crystal  space group  functional  elastic stiffness c33 [GPa]  elastic stiffness c44 [GPa]  Poisson's ratio (Voigt–Reuss–Hill average)  polycrystalline longitudinal sound velocity [km/s]  shear sound speed (polycrystalline) [km/s]  Debye temperature derived from elastic moduli [K]
tetragonal Ag2Pt3Zn  P4/mmm  DFT (PBEsol)  228.2  75.86  0.364  4.140  1.915  259.6
trigonal Al2CuPt3Y2  P3m1  DFT (PBEsol)  171.6  50.87  0.327  4.358  2.209  281.3